First-principles data

## Y2CdF8 (space group P21/c)
DFT-r2SCAN results
bulk modulus: 65 GPa

## MnAl (space group P4/nmm)
DFT-r2SCAN results
bulk modulus: 83 GPa

## Sr3Mn2O8 (space group R-3m)
DFT-r2SCAN results
bulk modulus: 91 GPa

## Dy5Mo(BO3)6 (space group P-3)
DFT-r2SCAN results
bulk modulus: 160 GPa